Computed values

V_Si near the interface of Si₀.₅Ge₀.₅ grown pseudomorphically on Si(001), 7.5 Å into the Si from interface 1, at a site bonded to 4 Si by TASK (remark: one site in one model; the same calculation in HSE06 missed its lab check) -> (0/-1) charge transition level above the VBM of Si₀.₅Ge₀.₅ 0.13 eV, (-1/-2) charge transition level above the VBM of Si₀.₅Ge₀.₅ 0.18 eV